Simulation summary

Formula & Space group & System & Theory & Remark & Ionization potential [eV] \\
\hline
SrAuP & P213 & (110) surface, 9.3 Å film & DFT-r2SCAN & - & 2.6 \\
C & Fd-3m & (111) surface, 8.2 Å film, hydrogen-capped & PBEsol+D3(BJ) & - & 3.5 \\
HfSnS3Se & Imm2 & (110) surface, 15.6 Å film & TASK & - & 6.3 \\
sodium tetrathiotantalate & I$\bar{4}$2m, #121 & (100) face, 15.4 Å film & DFT-HSE06 & - & 6.1 \\
magnesium nitride & R$\bar{3}$c, #167 & (11$\bar{2}$0) face, 10.8 Å film & PBEsol+D3(BJ) & - & 3.0 \\
Rb$_{4}$IrO$_{4}$ & I4/m, #87 & (100) face, 16.3 Å film & HISS & not the ground state & 2.7 \\
Rb$_{2}$CuTaSe$_{4}$ & Fddd, #70 & (010) face, 17.3 Å film & DFT-HSE06 & - & 5.0 \\
Hf$_{2}$ZrS$_{4}$Se$_{2}$ & - & vanadium atom occupying a Zr lattice site in a sheet, 1 in 4 & r2SCAN+rVV10 & - & 6.4 \\
RbAu$_{2}$AsS$_{4}$ & I222, #23 & (100) face, 9.3 Å film & DFT-HSE06 & - & 6.1 \\
Zn3SSeTe & Imm2 & (100) surface, 4.0 Å film & rVV10 & - & 5.3 \\
CaZnSi & P63/mmc & (11-20) surface, 8.4 Å film & DFT-HSE06 & doubtful: this k-mesh is coarse for a metal & 3.8 \\
CsAuSe$_{3}$ & C2/c, #15 & (110) face, 11.0 Å film & TASK & - & 5.1 \\
Pb2CdSeTe2 & C2/m & (110) surface, 4.2 Å film & WC & - & 4.8 \\
ZnSb$_{2}$ & P2$_{1}$/c, #14 & (001) face, 8.6 Å film & DFT-PBEsol & - & 4.5 \\
α-boron & R$\bar{3}$m, #166 & (10$\bar{1}$1) face, 4.0 Å film & DFT-PBEsol & - & 5.2 \\
Be2HgZnSe4 & Cm & (010) surface, 9.7 Å film & TASK & - & 5.9 \\
MgHg$_{2}$S$_{3}$ & Cmc2$_{1}$, #36 & (100) face, 12.3 Å film & DFT-PBEsol & - & 6.0 \\
NdSeF & P4/nmm, #129 & (100) face, 8.0 Å film & DFT-PBEsol & - & 5.0 \\
CsH$_{2}$N & P2$_{1}$/m, #11 & (110) face, 9.6 Å film & SCAN & - & 3.0 \\
Rb$_{2}$LiRhH$_{6}$ & P$\bar{3}$m1, #164 & (11$\bar{2}$0) face, 5.9 Å film & HISS & - & 5.3 \\
Ag$_{2}$ZnSiO$_{4}$ & I$\bar{4}$, #82 & (100) face, 4.9 Å film & DFT (LDA) & - & 5.7 \\
KScTi2O6 & C2/c & (001) surface, 11.7 Å film & WC & - & 5.8 \\
double perovskite La$_{2}$FeCoO$_{6}$ & R$\bar{3}$, #148 & (11$\bar{2}$0) face, 10.9 Å film & HSE12 & - & 6.8 \\
HgZn4S2Te3 & R3m & (11-20) surface, 4.1 Å film & r2SCAN+rVV10 & - & 5.8 \\